According to PBEsol, Si: silicon with 3 N added, in charge state −1, structure c50244 has an E − E$_{start}$ of -3.61 eV.